formula, symmetry, system, method, remark, result
gaseous C4H2, -, name: butadiyne, PBE0-D3(BJ)//ωB97X-D3(BJ), this method's mean absolute error is over its lab check's limit; the ion is at best metastable, EA (adiabatic) -0.09 eV
an isolated pair of neutral Ti and Rh atoms, -, "lowest electronic state found, relative to the separate atoms", scalar-relativistic Hartree-Fock, not checked against measurements, interatomic potential at 1.2 Å 40.23 eV; interatomic potential at 1.3 Å 24.71 eV; interatomic potential at 1.4 Å 14.80 eV; interatomic potential at 1.5 Å 8.925 eV; interatomic potential at 1.6 Å 5.614 eV; interatomic potential at 1.8 Å 2.900 eV
the reaction Rh(C2H4)2Cp(g) + 2 Al(CH3)3(g) → RhAl(s) + AlCp(g) + 3/2 CH2CHCCH(g) + 2 C2H4(g) + 6 H2(g), -, -, rev-vdW-DF2, "this method missed its lab check, putting depositions too far uphill", "ΔE_elec of reaction 5.23 eV; ΔG_rxn (200 °C, each gas at 1 bar) -0.12 eV; ΔG_rxn (300 °C, each gas at 1 bar) -1.00 eV; ΔG_rxn (400 °C, each gas at 1 bar) -1.88 eV"
tetragonal SnO2 (P42/mnm) with 6.25% of the Sn atoms replaced by W (1.7×10²¹ cm⁻³), -, "regularly spaced neutral dopants, constrained to the pristine r2SCAN cell, no SO coupling", TASK on r²SCAN geometries, "not checked against measurements; one dopant per cell can't show mixed charge states; dopant states pin the Fermi level, so the carrier count is an estimate", ratio of free-electron concentration to dopant concentration 0.24
the reaction SiI3OC(CH3)(CHC(CH3)(O))* → SiI2OC(CH3)(CHC(CH3)(O))* + I* on Si-terminated CoSi2(111), -, -, RPBE//rev-vdW-DF2, -, saddle-point energy with respect to the gaseous reactant 1.23 eV
HfNi4As2, P42/mnm, r2SCAN structure, HSE06 + Boltzmann transport with a constant mean free path, the same calculation in r2SCAN missed its lab check, "ordinary R_H (B ∥ a, B → 0, 295 K) -0.031 ×10⁻¹⁰ m³/C; initial slope dρ_H/dB of the ordinary Hall resistivity at 295 K for B ∥ c (negative if electron-like) 3.44 ×10⁻¹⁰ m³/C; orientationally averaged weak-field ordinary Hall coefficient at 295 K 1.13 ×10⁻¹⁰ m³/C"
antipolar Pbca polymorph of Hf0.5Zr0.5O2 co-substituted with yttrium (12.5% of metal sites) and germanium (6.25% of metal sites) and compensated by oxygen vacancies (3.12% of oxygen sites), -, "zero pressure, one Hf13Zr13Y4Ge2O62 SQS", r²SCAN+rVV10, -, effective coordination number of Y 6.8; mean interatomic distance from Y to its bonded neighbors 2.276 angstrom; effective coordination number of Hf 6.6; mean interatomic distance from Hf to its bonded neighbors 2.128 angstrom; effective coordination number of Zr 6.3; mean interatomic distance from Zr to its bonded neighbors 2.133 angstrom
reactant complex of the gas-phase protolysis MnCp2 + N2H4 → Mn(NH2NH)Cp + CpH, -, sextet, PBE0-D3(BJ)//ωB97X-D3(BJ), not checked against measurements; a ground state's spin is unsure, ΔH(298 K) relative to separated reactants -46.2 kJ/mol